a free-standing (101) film of 8 cation layers cut from polar orthorhombic (Pca21) ZrO2, polar axis c, with 1 H2O taken up on each face per 37 Å² cell | one-shot HSE06 on r2SCAN+rVV10 orbitals and geometries (remark: not checked against measurements) | relative energy of the parent bulk polymorph, referenced to bulk monoclinic P21/c 62.4 meV per cation
unsupported (101) nanosheet comprising 8 cationic layers of orthorhombic Pca21-HfO2, polar axis: c, cell: 1x2 (73 Å²), positive face: F⁻ added, negative face: F replaces O, 1 of each per cell | PBEsol on r2SCAN+rVV10 geometries (remark: not checked against measurements) | relative energy of the parent bulk polymorph, referenced to bulk monoclinic P21/c 60.0 meV per cation | vacuum level (VL) offset of the +P face with respect to the −P face -1.38 eV
unsupported (001) nanosheet comprising 4 cationic layers of orthorhombic Pca21-Hf0.5Zr0.5O2, (1×2) slab polarized along c, alternating planes of hafnium and zirconium, 1 O²⁻ per 53 Å² cell taken from the negative face and placed on the positive face | r2SCAN+rVV10 (remark: not checked against measurements) | relative energy of the parent bulk polymorph, referenced to bulk monoclinic P21/c 39.3 meV per cation